DFT results

revTPSS predicts that Si substituting for Al in RhAl2 (space group Fm-3m) (1 in 16) has an average DOS within approximately ±0.4 eV of the Fermi level of 0.422 states/eV per atom.
GGA-PBE predicts that a Cu-for-Ge substitution (Cu_Ge) in tetragonal NaAlGe (space group P4/nmm, #129) (1 in every 8 substituted) has an average DOS within approximately ±0.4 eV of the Fermi level of 0.235 states/eV per atom.